Substitutional Bi on the Se site (Bi_{Se}) (site 2 of 3) in Cd2 S3 Se3 Zn4 (Pmm2, no. 25) (1-in-6 replacement) was studied in GGA-PBEsol (remark: doubtful), where its substitution energy equals 2.68 eV.
Within r²SCAN+D3(BJ), ordered PtS1.25Te0.75 (Pm, no. 6) is found to have a volume of 20.9 Å³/atom.
Within r²SCAN, the In1 Y8 Zn2(110) surface (C2/m, no. 12) (14.4 Å thick layer) is found to have a work function of 2.83 eV.
Within r²SCAN+SOC, a neutral Rh antisite on the In site (Rh_{In}) in In1 La1 Rh1 (P31m, no. 157) (27-atom simulation cell, with respect to the elemental phases) is found to have a formation energy of 1.03 eV.
Cu1 Mn2 Rh9 (P4/mmm, no. 123) was studied in GGA-PBEsol, where its density of states within about 0.4 eV of the Fermi level equals 1.228 states/eV per atom, its spin polarisation near the Fermi level equals 27.67 % and its largest spin moment on one atom equals 2.447 μB.
A neutral In antisite on the Cu site (In_{Cu}) in Cu1 In2 (I41/acd, no. 142) (in the copper-rich limit, using a cell of 24 atoms) was studied in HSE06 (remark: doubtful: it includes the strain energy of another functional's geometry), where its formation energy equals 1.16 eV.
Within r²SCAN, substitutional I on the Se site (I_{Se}) in zinc blende BeSe (F-43m, no. 216) (I doping level: 6.25%) is found to have a calculated widest gap near the Fermi level of 2.760 eV and a calculated gap between filled and empty levels of 0.000 eV. Measurements on undoped BeSe (adamantine, F-43m) find a band gap of 4.3 eV (300 K).
Al1 Ir1 Rh1 Ti1 (Imm2, no. 44) was studied in r²SCAN, where its calculated band gap equals 0.00 eV.